MgCd2Zn3Te6 [Cm], -2.25% biaxial (010) strain at constant perpendicular cell length by HSE06 => calculated VBM–CBM gap 1.97 eV